polar orthorhombic HfO2 (space group 29) with cation-site Ba at 6.25% and compensating O vacancies on 3.12% of the O sublattice ((001) layer biaxially strained by 0%, one Hf30Ba2O62 quasirandom cell, no configurational averaging) was studied in r²SCAN+rVV10, where its density equals 10.179 g/cm³ and its effective polar phonon frequency equals 297 cm-1.